1. OH-terminated α-cristobalite SiO2(101) with 4.9 single Si-OH groups per nm², band of the bend of OH bonded to Si (mixed with the Si-O stretch of OH bonded to Si; 2 modes per cell) at the reacting site before the step O-SiMe3* + GaMe3 → O-GaMe2* + SiMe4 (earlier: SiMe3(NMe2) binds at O-H and loses NMe2 as HNMe2), 1.6 nm² cell: DFT-PBEsol (remark: not checked against measurements; rough, from few k-points) infrared intensity per cell, sum of the two in-plane polarizations 160 km/mol